First-principles data

According to Boltzmann equation in r2SCAN, Hf2IrCuSn2 in P-4m2 (temperature: 300) has a mean lattice thermal conductivity in r2SCAN at 300 K of 11.1 W/(m K), a lattice thermal conductivity in its worst direction at 300 K by the Boltzmann equation in r2SCAN of 9.54 W/(m K), a ratio of the best direction's lattice thermal conductivity to the worst's at 300 K by the Boltzmann equation in r2SCAN of 1.24, a mean width of the phonons, as a share of their frequency, at 300 K by the Boltzmann equation in r2SCAN of 0.54 % and a share of the lattice thermal conductivity that is tunnelling between modes at 300 K by the Boltzmann equation in r2SCAN of 0.59 %. According to Boltzmann equation in r2SCAN, GaCr4 in R-3m, No. 166 (temperature: 300) (remark: without scattering by spins) has a mean lattice thermal conductivity in r2SCAN at 300 K of 24.0 W/(m K), a lattice thermal conductivity in its worst direction at 300 K by the Boltzmann equation in r2SCAN of 23.36 W/(m K) and a ratio of the best direction's lattice thermal conductivity to the worst's at 300 K by the Boltzmann equation in r2SCAN of 1.04. According to Boltzmann equation in r2SCAN, NaBO2 in R-3c, No. 167 (temperature: 300) has a mean lattice thermal conductivity in r2SCAN at 300 K of 1.25 W/(m K), a lattice thermal conductivity in its worst direction at 300 K by the Boltzmann equation in r2SCAN of 1.15 W/(m K), a ratio of the best direction's lattice thermal conductivity to the worst's at 300 K by the Boltzmann equation in r2SCAN of 1.13, a mean width of the phonons, as a share of their frequency, at 300 K by the Boltzmann equation in r2SCAN of 5.90 % and a share of the lattice thermal conductivity that is tunnelling between modes at 300 K by the Boltzmann equation in r2SCAN of 36.00 %. According to Boltzmann equation in r2SCAN, LiAlW4Si7N16 in R3m (temperature: 300) has a mean lattice thermal conductivity in r2SCAN at 300 K of 91.3 W/(m K), a mean width of the phonons, as a share of their frequency, at 300 K by the Boltzmann equation in r2SCAN of 0.55 % and a share of the lattice thermal conductivity that is tunnelling between modes at 300 K by the Boltzmann equation in r2SCAN of 1.24 %. According to Boltzmann equation in r2SCAN, ZnGaGeN3 in P21 (temperature: 300) has a mean lattice thermal conductivity in r2SCAN at 300 K of 79.0 W/(m K), a lattice thermal conductivity in its worst direction at 300 K by the Boltzmann equation in r2SCAN of 72.76 W/(m K), a ratio of the best direction's lattice thermal conductivity to the worst's at 300 K by the Boltzmann equation in r2SCAN of 1.17, a mean width of the phonons, as a share of their frequency, at 300 K by the Boltzmann equation in r2SCAN of 0.45 % and a share of the lattice thermal conductivity that is tunnelling between modes at 300 K by the Boltzmann equation in r2SCAN of 0.41 %. At the Boltzmann equation in r2SCAN level, Ir2MnSe4 in Fd-3m, No. 227 (temperature: 300) (remark: without scattering by spins) shows a mean lattice thermal conductivity in r2SCAN at 300 K of 17.9 W/(m K), a lattice thermal conductivity in its worst direction at 300 K by the Boltzmann equation in r2SCAN of 17.90 W/(m K) and a ratio of the best direction's lattice thermal conductivity to the worst's at 300 K by the Boltzmann equation in r2SCAN of 1.00. At the Boltzmann equation in r2SCAN level, calcite-type AlBO3 (temperature: 300) shows a mean lattice thermal conductivity in r2SCAN at 300 K of 44.3 W/(m K), a lattice thermal conductivity in its worst direction at 300 K by the Boltzmann equation in r2SCAN of 42.53 W/(m K), a ratio of the best direction's lattice thermal conductivity to the worst's at 300 K by the Boltzmann equation in r2SCAN of 1.06, a mean width of the phonons, as a share of their frequency, at 300 K by the Boltzmann equation in r2SCAN of 0.55 % and a share of the lattice thermal conductivity that is tunnelling between modes at 300 K by the Boltzmann equation in r2SCAN of 1.03 %. According to Boltzmann equation in r2SCAN, ordered Mg0.875Zn0.125O in P4/mmm, No. 123 (temperature: 300) has a mean lattice thermal conductivity in r2SCAN at 300 K of 24.4 W/(m K), a lattice thermal conductivity in its worst direction at 300 K by the Boltzmann equation in r2SCAN of 19.15 W/(m K), a ratio of the best direction's lattice thermal conductivity to the worst's at 300 K by the Boltzmann equation in r2SCAN of 1.41 and a mean width of the phonons, as a share of their frequency, at 300 K by the Boltzmann equation in r2SCAN of 1.11 %.